Task: estimate the r2SCAN meta-GGA result for the (110) surface of MgGa2GeO6 in P21/c.
Answer: VBM depth below vacuum 7.44 eV

Q: What does r2SCAN meta-GGA give for the (111) surface of YSc3O6 in Ia-3?
A: The VBM depth below vacuum is 6.08 eV.

Task: estimate the r2SCAN meta-GGA result for the (210) surface of La2ZnO4 in Pnma.
Answer: VBM depth below vacuum 4.94 eV

Task: estimate the r2SCAN meta-GGA result for Cu$_{2}$RaO$_{2}$(100) in I4$_{1}$/amd.
Answer: VBM depth below vacuum 3.19 eV

Q: What does r2SCAN meta-GGA give for the (01-12) surface of Cs2HfTe3O12 in R-3m?
A: The VBM depth below vacuum is 5.97 eV.

Task: estimate the r2SCAN meta-GGA result for rock salt BaO(001).
Answer: VBM depth below vacuum 3.21 eV
In experiments on BaO (Fm-3m), the ionisation energy is 5 eV (photoemission threshold).

Q: What does r2SCAN meta-GGA give for PbBaF$_{4}$(101) in P4/mmm?
A: The VBM depth below vacuum is 6.54 eV.

Task: estimate the r2SCAN meta-GGA result for the (101) surface of CaPbF4 in P4/mmm.
Answer: VBM depth below vacuum 6.89 eV